Computed values

formula; symmetry; system; theory; remark; A_iso(¹⁷⁷Hf) [MHz]; ¹⁷⁷Hf dipolar HFC A_dip (A∥ = A_iso + 2A_dip) [MHz]
HfO2; Pca21; C on O's site next to a vacancy of O, charge -1, spin 1/2, on the O site with 3 Hf at a mean 2.10 Å and the O site with 4 Hf at a mean 2.18 Å, about C1 symmetry, nucleus: Hf with 6 O at 2.09 to 2.21 Å, with the most spin; HSE06; "hardly checked against measurements for such a metal; this charge is never the stable one; the electron may be partly the host's own; the orbital term is left out, and may be large; the isotropic part lacks core polarization"; 299; 16.3